First-principles data

At the r²SCAN level, an O atom (bonded to 1 In and 2 Ga; 2.74 Å from the defect) at an O vacancy holding two H (charge +2; as one H on metal and a hydroxyl; the missing O was bonded to 1 In and 2 Ga; nearest metals In at 1.8 Å, Ga at 1.8 Å, Ga at 2.7 Å, Ga at 2.9 Å and Ga at 3.5 Å) in amorphous ternary oxide containing indium and gallium in a mole ratio of 3 to 1 (remark: such values missed their lab check; a learned potential made the glass) shows a ¹⁷O QCC (C_Q) of 4.93 MHz and an asymmetry parameter η of the electric field gradient tensor of 0.57. According to HSE06 on r2SCAN geometries, an O atom (bonded to 1 In, 2 Ga and 1 Zn; 3.22 Å from the defect) at an O vacancy (charge +2; the missing O was bonded to 2 In and 1 Ga; nearest metals Ga at 2.0 Å, Ga at 2.4 Å, In at 2.4 Å, In at 3.0 Å and Ga at 3.0 Å) in amorphous indium gallium zinc oxide with an atomic ratio of In:Ga:Zn = 1:3:2 (remark: such values missed their lab check; a learned potential made the glass; includes a lasting rearrangement of the glass) has a ¹⁷O QCC (C_Q) of -2.20 MHz. According to HSE06 on r2SCAN geometries, an O atom (bonded to 1 In and 2 Zn; 3.42 Å from the defect) at an O vacancy (charge 0; the missing O was bonded to 1 In, 1 Ga and 2 Zn; nearest metals Ga at 1.5 Å, Zn at 1.7 Å, In at 2.3 Å, Zn at 2.6 Å and Zn at 3.3 Å) in glassy InGaZnO₄ (remark: such values missed their lab check; a learned potential made the glass) has a ¹⁷O QCC (C_Q) of 5.98 MHz. According to r²SCAN, an O atom (bonded to 3 In; 3.43 Å from the defect) at an O vacancy (charge 0; the missing O was bonded to 4 In; nearest metals In at 2.0 Å, In at 2.0 Å, In at 2.5 Å, In at 3.0 Å and Zn at 3.4 Å) in amorphous In-Ga-Zn oxide (In:Ga:Zn = 10:1:1) (remark: such values missed their lab check; a learned potential made the glass; it may ionize in a larger cell) has a ¹⁷O QCC (C_Q) of 6.27 MHz and an asymmetry parameter η of the electric field gradient tensor of 0.53. According to r²SCAN, an O atom (bonded to 1 In, 2 Ga and 1 Zn; 2.71 Å from the defect) at interstitial H (charge +1; as a hydroxyl; nearest metals Ga at 2.4 Å, Zn at 2.4 Å, Ga at 2.6 Å, In at 2.9 Å and Ga at 3.1 Å) in amorphous indium gallium zinc oxide with an atomic ratio of In:Ga:Zn = 1:3:6 (remark: such values missed their lab check; a learned potential made the glass) has a ¹⁷O QCC (C_Q) of 2.42 MHz and an asymmetry parameter η of the electric field gradient tensor of 0.66. At the LAK on r2SCAN geometries level, an O atom (bonded to 3 In at 2.07 to 2.17 Å) in glassy In₂O₃ (defect-free, quenched sample 4) (remark: such values missed their lab check; a learned potential made the glass) shows a ¹⁷O QCC (C_Q) of 3.96 MHz. At the r²SCAN level, an O atom (neighbours In at 2.08 Å (which has 5 O), In at 2.16 Å (6 O), In at 2.19 Å (6 O); 2.93 Å from the defect) at an O vacancy holding one H (charge -1; as H on metal; the missing O was bonded to 1 In and 2 Ga; nearest metals Ga at 1.8 Å, In at 2.1 Å, Ga at 2.7 Å, In at 3.2 Å and Zn at 3.3 Å) in amorphous indium gallium zinc oxide with an atomic ratio of In:Ga:Zn = 2:1:1 (remark: such values missed their lab check; a learned potential made the glass; it may ionize in a larger cell; metals trap two of the electrons, and in HSE06 such forms are almost never as stable as charge +1; includes a lasting rearrangement of the glass; the sign means little, as η is near 1) shows a ¹⁷O QCC (C_Q) of 5.44 MHz and an asymmetry parameter η of the electric field gradient tensor of 0.99. At the HSE06 on r2SCAN geometries level, an O atom (bonded to 1 In, 1 Ga and 2 Zn; 3.15 Å from the defect) at interstitial H (charge -1; as H on metal; nearest metals Zn at 1.7 Å, Zn at 1.7 Å, Zn at 2.7 Å, In at 2.9 Å and Zn at 3.0 Å) in amorphous In-Ga-Zn oxide (In:Ga:Zn = 1:1:2) (remark: such values missed their lab check; a learned potential made the glass; usually not the lowest form at this charge) shows a ¹⁷O QCC (C_Q) of -4.39 MHz.